First-principles data

Crystal  Symmetry  Case  Method  Remark  Result
transition state for diffusion of S into the Al-terminated θ-CuAl2(001) surface  -  1.4 S atoms/nm², between its most stable site on the surface and that 2.15 to 5 Å deep  rev-vdW-DF2  -  h_S above the clean-surface top atomic plane -2.73 Å; distance between S and the closest Al atom 2.35 Å; distance between S and the closest Cu atom 2.55 Å; S Bader charge -1.72 e
HNEtMe adsorbed on fluorinated α-Al2O3(0001), with 15.3 bridging F per nm²  -  coverage 0.73 × 10¹⁴ cm⁻², molecular state  r2SCAN+rVV10  -  smallest interatomic distance between non-bonded adsorbate N and surface Al atoms 3.37 Å
bare (10-10) face of hexagonal wurtzite ZnO  -  reaction Zn* + TiF4(g) → [1 Ti in Zn's place, with 2 F adsorbed]* + ZnF2(g) at a top Zn atom (originally bonded to 3 O), 1.34 nm^2 surface supercell  ωB97M-V//r2SCAN+rVV10  not checked against measurements  ΔE_conv -0.13 eV
amorphous Si3N4 with surface densities of 4.3 NH2 and 4.3 NH per nm²  -  (1-ethyl-1,4-cyclohexadiene)(ethylbenzene)ruthenium adsorbed, simulation cell cross-section 1.16 nm²  r2SCAN+rVV10  not checked against measurements; crowded by its periodic images; one patch of a glass that a learned potential made; the slab has a lower form  molecular ΔE_ads (negative for binding) -1.01 eV
underdense amorphous InGaZnO4 of density 5.24 g/cm³  -  24 In atoms, quenched structure 8, no defects  r2SCAN  not checked against measurements; a learned potential made the glass  SD over atoms of the In 1s chemical shift (initial state) 0.26 eV; lowest In 1s core-electron binding energy (CEBE) shift from the site average in the initial-state picture -0.44 eV; max. initial-state In 1s BE shift (vs. the mean of these In atoms) 0.56 eV
reaction Mo(CH2CHCH2)(Cp)* → Mo(Cp)* + CH2CHCH2* on Mo(321)  -  -  harmonic transition-state theory on RPBE//rev-vdW-DF2  -  log10(kf/s⁻¹) at 200 °C 4.0; log10(kf/s⁻¹) at 300 °C 5.7; log10(kf/s⁻¹) at 400 °C 7.0; log10 of the reverse rate coefficient in s⁻¹ per surface site at 300 °C, for unit coverages of the reacting species 3.0
near-interfacial C_i defect in the SiO2-on-4H-SiC(11-20) structure  -  0.9 Å into the 4H-SiC from interface 1, bonded to 1 C + 2 Si at charge +2, bonded to 1 C + 3 Si at charge -2, Fermi level at the VBM of 4H-SiC, against graphite  r2SCAN  one site in one model; the defect moves or rebonds away from this site; not checked against measurements  ΔHf (q = +2) 2.82 eV; ΔHf (q = +1) 2.55 eV
H/Si0.5Ge0.5(100)-(2×1) at a coverage of one H on each dimer atom  -  etch step (*Si)2SiH2 + H(g) → (*Si)SiH3 + *Si• (H• breaking the Si-Si back bond; once the site has reacted with 1 H2), at a site with one Si that starts bonded to H at 1.49, H at 1.49, Si at 2.35 and Si at 2.35 Å, whose 2.35 Å bond breaks, 1.22 nm² cell  r2SCAN+rVV10  one random arrangement of the alloy  out-of-plane dipole change per cell with the reaction products still adsorbed (relative to the surface before reaction, positive outwards) -0.03 e Å
Mn at the (10-11)[1-210] symmetric tilt boundary in hexagonal close-packed Ru  -  substitutional (Ru replaced), solute loading 2.53 atoms per nm²  PBEsol + Landauer transport  the same calculation in r2SCAN missed its lab check on pure metals' clean boundaries; the functionals differ widely on the added resistance; what a magnetic solute adds depends strongly on the functional; the functionals differ on the solute's moment; may not be converged  specific resistance of the spin-up channel 0.606 fΩ m²; spin-down specific resistance 0.729 fΩ m²
Ta2Si  I4/mcm  Ta-Si divacancy  RPBE  the same calculation in r2SCAN missed its lab check on diffusion in compounds  effective formation energy at 300 °C and exact stoichiometry 4.78 eV
pristine Cu(100)  -  ordered monolayer of the thiol C10H5F17S (R-SH → RS* + ½ H2, R = 1H,1H,2H,2H-perfluorodecyl), 2.25 molecules per square nanometre, with 1 in the computational cell  rev-vdW-DF2  this kind of calculation missed its lab check; without the metal adatoms that real thiolates bind; such changes were mostly too negative  work-function modification Δϕ due to the coating -0.88 eV
SiClI2(ads) → SiI2(ads) + Cl(ads) on NiSi(111) with mixed Ni/Si termination  -  -  rev-vdW-DF2  not checked against measurements; the surface itself rearranges; a bond is so stretched that an adsorbate may be little more than its pieces  reaction energy relative to isolated adsorbed species, without coadsorbate interactions -0.70 eV
gaseous AsO2F  -  name: fluorodioxoarsenic  PBE0-D3(BJ)//ωB97X-D3(BJ)  not checked against measurements  vertical IP 12.55 eV; adiabatic ionization energy 12.15 eV; vertical EA 1.38 eV; adiabatic electron affinity (AEA) 2.99 eV; anion VDE 3.99 eV
Si–O bond-breaking reaction of the SiO2 model cluster Si(OH)2F-OSiH3 with HF and AcOH in water  -  1 M pre-complexed etchant, +3 explicit H2O, associative route  PBE0-D3(BJ)/SMD//B3LYP-D4  this method missed its lab check; the change with temperature is unreliable  per-bond log10 TST rate (rate in s⁻¹) for 1 M preassociated etchant at T = 80 °C 4.9
CH3CHCH2(ads) → CH2CHCH2(ads) + H(ads) on RhAl(110) with mixed Al/Rh termination  -  -  optB88-vdW//rev-vdW-DF2  not checked against measurements  reaction energy relative to isolated adsorbed species, without coadsorbate interactions -0.03 eV
SiN/IrAl(110) with mixed Al/Ir termination  -  -  rev-vdW-DF2  this method missed its lab check  formation energy taking NH3(g), SiH4(g) and H2(g) as reference states -0.20 eV
amorphous indium gallium zinc oxide with an atomic ratio of In:Ga:Zn = 1:3:2  -  O atom (bonded to 1 Ga and 2 Zn; 3.14 Å from the defect) at interstitial H (charge -1; as H on metal; nearest metals Zn at 1.7 Å, In at 1.8 Å, Ga at 2.8 Å, In at 3.2 Å and Zn at 3.2 Å)  r2SCAN  not checked against measurements; a learned potential made the glass; the structure isn't a minimum in HSE06; usually not the lowest form at this charge; without the cell's charged background, about 0.2 eV higher per unit of positive charge; with the core hole its sign may differ  initial-state oxygen 1s core-electron binding energy minus its mean value in the film without defects -0.43 eV; initial-state contribution to the O 1s binding energy shift, referenced to the same atom with no defect present -0.01 eV
beta-gallium oxide  C2/m  Ag_Ga, Ga site with O coordination number 6 and average bond distance 2.00 Å, supercell moment 0 μB for charge +2, 1 μB for charge +1  r2SCAN  one charge would lose its carrier to a band; from an extrapolated curve; such barriers missed their lab check, and real ones can be far lower  electron capture barrier from Marcus theory (initial charge state +2) 2.40 eV
wurtzite GaN with 16.7% Gd on the cation sublattice  -  (0001) film, -3% epitaxial strain, one Ga40Gd8N48 SQS supercell, single-domain state  r2SCAN+rVV10  this method missed its lab check  clamped-film piezoelectric coefficient d33,f along the film normal 1.60 pm/V
α-quartz silica  P3_221  nearest-neighbor Vac_Si–Vac_O pair, total magnetic moment 0 μB for q = 0 and 1 μB for q = -1, metastable configuration at q = -1  HSE06  a lower electronic state was found; such values missed their lab check  Franck–Condon relaxation energy in charge state 0 after a vertical transition from charge state -1 3.12 eV; Franck–Condon relaxation energy in charge state -1 after a vertical transition from charge state 0 4.28 eV
monoclinic P21/c Hf0.75Zr0.25O2 with 6.25% cation-site La doping and 1.56% of O sites vacant for charge compensation  -  relaxed lattice parameters and positions (zero stress), one Hf23Zr7La2O63 SQS, no configurational averaging  r2SCAN+rVV10  -  mean net Bader charge of La 2.13 e; mean net Bader charge of Hf 2.72 e; mean net Bader charge of Zr 2.67 e; mean net Bader charge of O -1.36 e
anatase TiO2 with 1 Mg for Ti and 1 O vacancy in 16 formula units  -  lowest arrangement found, stress-free, space group Pm  PBEsol  not checked against measurements  softest optical mode frequency at Γ (47 atoms per cell, LO-TO splitting not included) 56 cm^-1; frequency of the hardest optical Γ mode in the 47-atom cell with no LO-TO correction 921 cm^-1
atomic Cl adsorbed on GaN(0001), with H on three in four of the top Ga atoms  -  coverage 0.95 per nm², reacted: on 1 Ga, H2 came loose from the slab, and in the surface 2 Ga-H bonds opened and 1 H-H bond formed  r2SCAN+rVV10  not checked against measurements; the slab has an unscreened polarization field; other products may be lower  reaction energy for chemisorption from the gas, with reaction at the surface (negative = exothermic) -2.51 eV
aqueous reaction CH3C(O)OOH + H15FOSi10 (SMILES O[Si]1(F)[SiH]2[SiH2][SiH]3[SiH2][SiH]([SiH2]2)[SiH2][SiH]1[SiH2]3) → CH3COOH + H15FO2Si10 (SMILES O[Si]1(F)O[SiH]2[SiH2][SiH]3[SiH2][SiH]([SiH2]2)[SiH2][SiH]1[SiH2]3)  -  undissociated solutes at 1 mol L⁻¹ in pure water, no explicit solvent molecules  PBE0-D3(BJ)/SMD//B3LYP-D4  checked against only a few measurements  Gibbs free energy of reaction at 25 °C -492.8 kJ/mol